Computed values

formula, symmetry, theory, computed lowest direct band-gap energy E_dir [eV]
ScGa3Al2N6, P3m1, DFT (PBE), 2.429